Simulation summary

- V_O close to the interface of SiO2 with unstrained Si0.25Ge0.75(001), site in the amorphous SiO2 film, 0.5 Å off interface 2, CN = 2 (Si): r²SCAN (remark: one site in one model; shallow levels aren't counted) stable charge state q for EF anywhere in the Si0.25Ge0.75 band gap 0.00 e